Simulation summary

Calculations on Ni2Rh2GeSi [Pmc21] with DFT-r2SCAN yield a distance between the nearest nickel and silicon atoms of 2.27 Å, a distance between the nearest nickel and germanium atoms of 2.33 Å and a distance between the nearest rhodium and silicon atoms of 2.42 Å.
Calculations on La3CoSn3 [C2/m] with DFT-r2SCAN yield a Co-projected spin moment magnitude from a calculation with spin-orbit coupling of 1.82 Bohr magnetons.